Calculated properties

RPA@r²SCAN predicts that Ti3CrB4 (R-3m) has an energy of formation of -0.29 eV/atom. PBEsol predicts that Ti4MnPd3 (P4/mmm) has a density of states within about 0.2 eV of the Fermi level of 1.036 states/eV per atom, a shear modulus (Hill average) of 54.16 GPa, a Young's modulus (Hill average) of 147.5 GPa, an elastic constant C11 of 261.5 GPa, an elastic constant C12 of 107.8 GPa and an elastic constant C13 of 156.4 GPa. r2SCAN predicts that Cs2SnCl6 (I4/mmm) (started as P4/mnc) has a density of 3.469 g/cm³, a mean distance to the nearest neighbour of 2.731 Å, a lattice constant a of 7.396 Å, a lattice constant c of 10.45 Å and a shortest distance from Sn to another atom of 2.454 Å. PBEsol predicts that IrCo2Ni8 (C2/m) (-3% [010] uniaxial strain) has a longest distance from Ni to its first shell of neighbours of 2.597 Å and a mean transverse strain of 1.194 %. HSE06 predicts that HfMoSeTe3 (P-6m2) (remark: doubtful: it includes the strain energy of another functional's geometry) has an energy of formation of -0.67 eV/atom. PBEsol predicts that CrMoO6 (P4/mmm) (on the lattice of WMoO6) has a calculated band gap of 0.00 eV. r2SCAN gives lanthanum niobate (I4_1/amd) a bulk modulus of 116 GPa. When LaNbO4 (C2/c) is measured, the bulk modulus is 111 GPa. HSE06 predicts that Fe6Co2MnNi (P4mm) (remark: doubtful: the cell isn't fully relaxed) has an energy of formation of -0.15 eV/atom.